Simulation summary

Compound  Symmetry  Method  Remark  Result
ordered Ga₀.₂Al₀.₈Sb  Imm2, #44  r²SCAN+rVV10  -  ECS flatness 1.04
lithium magnesium lead antimonide Li₃Mg₅PbSb₃  R3m, #160  r²SCAN+rVV10  -  ECS flatness 1
Ca3Ni2O7  Cmc21  r2SCAN  -  ECS flatness 1.48
LaYO₂(O₂)  Cm, #8  r²SCAN+rVV10  -  ECS flatness 1.05
ordered HgSe₀.₂S₀.₈  P3m1, #156  r²SCAN+rVV10  with most of the surface rearranged  ECS flatness 1; Wulff-shape surface energy Σγ_hkl A_hkl/ΣA_hkl 0.307 J/m²
Zn₂InPN₄  Pmn2₁, #31  r2SCAN  -  ECS flatness 1.3; percentage of total facet area from the dominant form in the equilibrium morphology 34 %; Wulff-shape surface energy Σγ_hkl A_hkl/ΣA_hkl 1.61 J/m²
Cd₃TeS₂  Fdd2, #43  r²SCAN+rVV10  -  ECS flatness 1.066
hexagonal cadmium selenide  -  r²SCAN+rVV10  -  ECS flatness 1; Wulff-shape surface energy Σγ_hkl A_hkl/ΣA_hkl 0.51 J/m²